* θ-Al2O3 in C2/m, magnesium–magnesium defect pair (MgAl–MgAl), charge 0, spin 1, on the Al site with 6 O at a mean 1.93 Å and the Al site with 6 O at a mean 1.93 Å, about Ci symmetry, nucleus: Mg with 6 O at 1.96 to 2.13 Å, part of the defect, 2.13 Å from the atom with the most spin, mean of 2 alike: hybrid DFT (HSE06) ∫(ρ↑ − ρ↓) dV over the atom's Voronoi cell -0.004 electrons, spin-up minus spin-down s occupation in the atom's PAW sphere -0.001 electrons, N_p↑ − N_p↓ in the atom's PAW sphere -0.001 electrons, N_d↑ − N_d↓ in the atom's PAW sphere -0.001 electrons
* rutile SnO2, technetium substituting for tin (TcSn), charge +2, spin 1/2, about D2h symmetry, nucleus: Sn with 6 O at 2.04 to 2.14 Å, 3.21 Å from the atom with the most spin, mean of 2 alike: hybrid DFT (HSE06) (remark: the isotropic part lacks core polarization) ¹¹⁹Sn isotropic hyperfine parameter -590 MHz, anisotropic ¹¹⁹Sn hyperfine coupling constant b (A∥ = a + 2b) -20.4 MHz
* reaction 2 AlH3(N(CH3)3)(g) + WO2Cl2(g) → W(s) + 2 AlCl(g) + 4/3 N(CH3)3(g) + 2 CO(g) + 6 H2(g) + 1/3 N2(g): rev-vdW-DF2 (remark: this method missed its lab check, putting depositions too far uphill) electronic energy change of the reaction, ΔE 5.91 eV, free energy change of the reaction at 200 °C, 1 bar of each gas -0.49 eV, free energy change of the reaction at 300 °C, 1 bar of each gas -1.63 eV, free energy change of the reaction at 400 °C, 1 bar of each gas -2.78 eV
* a-GaZnO (Ga:Zn = 1:5), O atom (bonded to 1 Ga and 3 Zn; 2.92 Å from the defect) at an O vacancy (charge 0; the missing O was bonded to 1 Ga and 3 Zn; nearest metals Zn at 1.4 Å, Zn at 1.8 Å, Zn at 1.9 Å, Ga at 3.0 Å and Zn at 3.4 Å): HSE06 on r²SCAN geometries (remark: such values missed their lab check; a learned potential made the glass; includes a lasting rearrangement of the glass) ¹⁷O NMR quadrupolar coupling parameter C_Q -4.45 MHz
* the gas-phase dissociative ionization e⁻ + Co(CO)2(NO)(PMe3) → Co(CO)(NO)(PMe3)⁺ + CO + 2 e⁻: r²SCAN-D4//ωB97X-D3(BJ) (remark: not checked against measurements) thermodynamic threshold energy at 0 K 8.91 eV
* the gas-phase protolysis WOF4 + HBr → WOBrF3 + HF: CCSD(T)//ωB97X-D3(BJ) (remark: the same calculation in ωB97M-V missed its lab check on activation energies; its basis overbinds saddles with such heavy atoms, so the barrier is probably too low) activation enthalpy ΔH‡ at 298 K for the singlet pathway from isolated reactants 42.6 kJ/mol
* bare CoSi2(111), ending in a Si-Co-Si trilayer, ordered monolayer of the amine C12H27N (R-NH2 → RNH2*, R = dodecyl), 5.47 molecules per nm², 2 per cell: BEEF-vdW on rev-vdW-DF2 geometries (remark: not checked against measurements) work function of the surface without the monolayer 5.36 eV
* monoclinic ZrO2 in P21/c, Al on Zr's site next to Si on Zr's site, charge 0, spin 1/2, about C1 symmetry: DD-PBE0 on HSE06 geometries (remark: a lower, rearranged state exists) total aluminum spin population 0.00 electrons, total oxygen spin population 1.02 electrons, total silicon spin population -0.01 electrons, total zirconium spin population -0.02 electrons
* C in Fd-3m, Mg on C's site next to O on C's site, charge -1, spin 1/2, about Cs symmetry, nucleus: C with 4 C at 1.53 to 1.54 Å, 3.7 Å from the atom with the most spin, mean of 2 alike: hybrid DFT (HSE06) carbon-13 contact hyperfine coupling 11.9 MHz, dipolar part of the ¹³C hyperfine interaction, (A∥ − A_iso)/2 1.46 MHz, ∫(ρ↑ − ρ↓) dV over the atom's Voronoi cell 0.010 electrons, spin-up minus spin-down s occupation in the atom's PAW sphere 0.002 electrons, N_p↑ − N_p↓ in the atom's PAW sphere 0.006 electrons
* a-GaZnO (Ga:Zn = 2:1), O atom (bonded to 3 Ga; 3.33 Å from the defect) at interstitial H (charge +1; as a hydroxyl; nearest metals Ga at 2.3 Å, Ga at 2.5 Å, Ga at 2.5 Å, Ga at 2.7 Å and Zn at 2.8 Å): DFT (r2SCAN) (remark: such values missed their lab check; a learned potential made the glass; includes a lasting rearrangement of the glass) ¹⁷O NMR quadrupolar coupling parameter C_Q 5.56 MHz, asymmetry parameter η of the electric field gradient tensor 0.09
* wurtzite GaN in P63mc, As on N's site next to F on N's site, net spin 1 μB at charge +1 and 0 μB at charge 0: HISS (remark: one charge is never the lowest (negative U); such barriers missed their lab check, and real ones can be far lower) classical e⁻ capture barrier (CCD curve crossing, q_initial = +1) 0.06 eV, Marcus barrier for electron capture in charge state +1 0.06 eV, Marcus-theory energy barrier to hole capture, initial charge 0 0.33 eV
* free-standing (110) slab of tetragonal (P42/nmc) Hf0.5Zr0.5O2 with 12 cation layers, indexed on a 3.6 × 3.6 × 5.2 Å cell, Hf and Zr in alternate planes, bare: r²SCAN+rVV10 (remark: not checked against measurements; it may have no barrier to the lower form; only metastable; the k-mesh can miss a band edge) two-surface average ionization energy (IE) 7.41 eV, EA (average of both surfaces) 3.37 eV
* post-reactive complex for ZrHCl3 + SiH4 → ZrH2Cl2 + SiH3Cl (ligand exchange, gas phase), singlet: ωB97X-D3(BJ) d(Zr–Cl) for the bond broken by the reaction 2.72 Å, zirconium-chlorine bond order from Mayer analysis for the bond that the reaction breaks 0.35, d(Si–H) for the bond broken by the reaction 2.65 Å, silicon-hydrogen bond order from Mayer analysis for the bond that the reaction breaks 0.05, distance between the Zr and H atoms that become bonded in the reaction 1.85 Å, MBO of the Zr–H bond that forms in the reaction 0.92
* gas-phase reaction V(SiMe3)Cl3 → VCl3 + SiMe3: ωB97M-V//PBE0-D3(BJ) (remark: not checked against measurements) reaction Gibbs free energy at 700 K and 1 bar 34 kJ/mol
* an O vacancy holding two H in amorphous InGaZnO4 (cooled at 3 K/ps): HISS (remark: a learned potential made the glass; not checked against measurements; in r2SCAN it would probably ionise first at some sites) site-to-site SD of min. single-hop barrier (2 metal-bound H → H2, charge 0) 0.39 eV
* amorphous phase of In-Ga-Zn-O with 1:4:1 cation stoichiometry, Ga atom (bonded to 4 O at 1.78 to 1.87 Å) (the higher in coupling of 2 such), defect-free, quenched sample 5: DFT (r2SCAN) (remark: such values missed their lab check; a learned potential made the glass) ⁷¹Ga C_Q -20.9 MHz, asymmetry parameter η of the electric field gradient tensor 0.65
* HfO2 in Pca21, titanium substituting for hafnium (TiHf), charge -2, spin 1, about C1 symmetry, nucleus: O with 3 Hf at 2.11 to 2.17 Å and 1 Ti at 2.19 Å, 2.19 Å from the atom with the most spin: hybrid DFT (HSE06) (remark: the electron may be partly the host's own) N_p↑ − N_p↓ in the atom's PAW sphere 0.002 electrons
* SiC in F-43m, H_i at the 30° C-core Shockley partial, Burgers vector 1/6⟨112⟩, line along ⟨110⟩, glide plane (111), core structure: glide set, with its core atoms paired along the line, one defect per 12.3 Å of line: DFT (r2SCAN) distance between hydrogen and its closest atom in the bulk, charge +1 1.11 Å, Löwdin charge of H in the bulk, charge state +1 0.27 e
* reaction Ru(CH2CHCHCH2)(PhEt)* → Ru(cyclo[C(CHCH3)CHCHCHCHCH])(CH2CHCHCH2)* + H* on Ru(0001) precovered with 7.5 NH per nm², 1.59 nm² cell, PhEt: ethylbenzene: harmonic transition-state theory on optB88-vdW//rev-vdW-DF2 (remark: the same calculation in rev-vdW-DF2 missed its lab check on clean surfaces' barriers; an adsorbate's ring lies on the surface, and has nearly left its metal; the layer has a lower arrangement that the search missed; may be too fast, as any rise to the separated fragments isn't counted) log10(k_f/s⁻¹) at 200 °C 6.8, log10(k_f/s⁻¹) at 300 °C 7.8, log10(k_f/s⁻¹) at 400 °C 8.5
* oxygen-vacancy–hydrogen complex near the interface of an amorphous HfO2 film on amorphous Al2O3, 0.9 Å into the amorphous HfO2 from interface 1: hybrid DFT (HSE06) (remark: one site in one model; its depth differs with its charge; not checked against measurements) E_B, positive when bound, relative to interstitial H 5.8 Å deep in amorphous HfO2, E_F = E_CBM of amorphous HfO2 0.65 eV
* diamond cubic Si, beryllium in an interstitial position (Be(i)), charge +1, spin 1/2, about D3d symmetry, nucleus: Si with 4 Si at 2.35 to 2.36 Å, 5.24 Å from the atom with the most spin, mean of 12 alike: hybrid DFT (HSE06) ∫(ρ↑ − ρ↓) dV over the atom's Voronoi cell 0.008 electrons, N_p↑ − N_p↓ in the atom's PAW sphere 0.002 electrons
* the reaction SiH2I2* → SiH2I* + I* on Ni-terminated δ-Ni2Si(100) (axes b < a < c) precovered with 22.9 Ni per nm², 1.05 nm² cell: harmonic transition-state theory on r²SCAN+rVV10//rev-vdW-DF2 (remark: the same calculation in rev-vdW-DF2 missed its lab check on clean surfaces' barriers; may include the slab's own magnetism; it may split as it lands; the saddle is mainly another motion than the bond's breaking; further bonds break past the saddle) log10(k_f/s⁻¹) at 200 °C 11.6, log10(k_f/s⁻¹) at 300 °C 11.8, log10(k_f/s⁻¹) at 400 °C 11.9
* the aqueous cleavage of the Ge-Ge bond of Ge(OGeH3)3-GeH3 (a cluster model of germanium under its native oxide) by HF, 3 further explicit waters, etchant at 1 mol/L, associative path: ωB97M-V/C-PCM//B3LYP-D4 (remark: this method missed its lab check) ΔG_RC relative to isolated reactants (T = 25 °C) 30.4 kJ/mol, Gibbs energy change at 25 °C on going from the separated reactants to transition state 1 (Ge-F formation accompanied by 2 H transfers) 61.3 kJ/mol, Gibbs free energy of the first intermediate (adduct) relative to the separated reactants at 25 °C 50.6 kJ/mol, G(TS2) − G(separated reactants) for the Ge–Ge bond-breaking step at 25 °C 170.5 kJ/mol, Gibbs free energy of the second intermediate (bond cleaved, new group on the central atom) relative to the separated reactants at 25 °C 163.8 kJ/mol, G_rel of the 3rd TS (2 H transfers, T = 25 °C, separated reactants as reference) 153.2 kJ/mol
* the gas-phase protolysis Sn(CH3O)(CH3)3 + CH3OH → Sn(CH3O)2(CH3)2 + CH4: ωB97M-V//ωB97X-D3(BJ) enthalpy change of the reaction at 298 K -55.3 kJ/mol, reaction Gibbs energy Δ_rG at 100 °C and 1 bar -45.3 kJ/mol, reaction Gibbs energy Δ_rG at 200 °C and 1 bar -42.0 kJ/mol, reaction Gibbs energy Δ_rG at 300 °C and 1 bar -38.5 kJ/mol, reaction Gibbs energy Δ_rG at 400 °C and 1 bar -34.9 kJ/mol
* polar orthorhombic (Pca21) Hf0.5Zr0.5O2 with Zn on 3.12% of the cation sites and W on 3.12% of the cation sites, stress-free, one quasi-random Hf15Zr15ZnWO64 cell: r²SCAN+rVV10 (remark: not checked against measurements) Hill-averaged bulk modulus 206 GPa, modulus of rigidity (Hill average) 108 GPa
* uncovered (111) face of palladium, Hf atom (bonded to 4 Cl, and to 3 Pd of the surface) of intact adsorbed HfCl4, coverage 0.95 per nm²: PBEsol ΔSCF on r²SCAN+rVV10 geometries (remark: not checked against measurements; less sure for a transition metal in a compound) XPS chemical shift of Hf 4f7/2 vs. Hf bonded to 4 Cl in HfCl4(g) (adsorbate-free surface work function added) -3.02 eV
* Ge(100)-(2×1), with one H on each dimer atom, etch step (*Ge)2Ge(OH)2 + H2O(g) → (*Ge)Ge(OH)3 + *GeH (H2O breaking the Ge-Ge back bond; once the site has reacted with 1 H2O), 1.28 nm² cell: rev-vdW-DF2//r²SCAN+rVV10 (remark: r2SCAN+rVV10 missed its lab check on barriers) E(TS) − E(adsorbed reactants) 1.57 eV, TS energy relative to isolated reactants 1.09 eV, reverse barrier 0.80 eV
* interstitial hydrogen in amorphous indium hafnium oxide (In:Hf = 5:1), charge +1, as a hydroxyl whose O is bonded to In at 2.27 Å, In at 2.28 Å, In at 2.32 Å, with the next O 1.87 Å from H: DFT (r2SCAN) (remark: a learned potential made the glass; this method's wavenumbers just missed their lab check) O-H stretching vibration wavenumber without anharmonic correction 3406 1/cm, O–H bond length 0.982 Å, Bader charge of H 0.59 e
* Ga-site W with added H close to the a-SiO2/a-InGaZnO4 interface, 2.7 Å into the amorphous InGaZnO4 from interface 1: DFT (r2SCAN) (remark: one site in one model; one charge is only metastable; the glass itself may hold the carrier; the passivant doesn't stay bonded at the defect; includes a wider rearrangement of the stack; an unsure charge correction; its depth differs with its charge; not checked against measurements) E(+4/+1) − E_V, with E_V of amorphous InGaZnO4 2.18 eV
* amorphous-phase In2O3, O atom (bonded to 4 In; 3.12 Å from the defect) at an O vacancy holding two H (charge +2; as one H on metal and a hydroxyl; the missing O was bonded to 4 In; nearest metals In at 2.0 Å, In at 2.3 Å, In at 2.4 Å, In at 2.9 Å and In at 4.0 Å): HSE06 on r²SCAN geometries (remark: such values missed their lab check; a learned potential made the glass) ¹⁷O NMR quadrupolar coupling parameter C_Q 3.59 MHz
* W interstitial within a freestanding 2H-MoS2 monolayer: hybrid DFT (HSE06) (remark: the same atoms are lower as another defect; not checked against measurements) binding energy of the free neutral atom to the sheet (positive if bound) 2.66 eV
* β-Si3N4(0001) with NH2 and NH coverages of 6.0 and 6.0 nm⁻², etch step (*N)2Si(OH)2 + HF(g) → (*N)SiF(OH)2 + *NH (HF breaking the Si-N back bond; once the site has reacted with 1 H2O; the site also has a dative bond to *NH2), 1.50 nm² cell: r²SCAN+rVV10 (remark: includes the relief of any strain from the step before; other bonds change too) ΔE_ZPE for forming the product from the separated reactants 0.05 eV